Calculated properties

formula; symmetry; functional; atomic volume [Å³/atom]
In2Ga2AlP4Sb; Pm; DFT (PBEsol); 24
Co-Pt-Ni compound Co2Pt3Ni; P-3m1; EAM (force field); 13
PbCd2Se3; C2/c; r2SCAN meta-GGA; 25
Ta-V-Cr-Co compound Ta3VCr2Co2; I4mm; PET-OMat-S (machine-learned potential); 14
CaHfIrGa; F-43m; DFT (PBEsol); 17
Ca4BiTe2Br; Cccm; WC; 31
calcium palladium indium germanide Ca3PdIn3Ge2; P-62m; PET-OMat-S (machine-learned potential); 24
Y-Ni-Cd compound YNi4Cd; F-43m; DFT (PBEsol); 14
InAl4As3Sb2; Cm; r2SCAN meta-GGA; 26
BaPbHfZrO6; Cm; DFT-LDA; 14
TaWSiC3; Cm; r2SCAN meta-GGA; 12
Co-Ni-Al compound Co2Ni3Al2; C2/m; MEAM (force field); 12
Ti5ReMo2; Pmm2; SG4; 16
hafnium zirconium nitride HfZrN; P2/m; PET-OMAD-S (machine-learned potential); 15
BaSr2FeSn2O9; P-3m1; MACE-MPA-0 (machine-learned potential); 14
VIr2; I41/amd; DFT (PBEsol); 14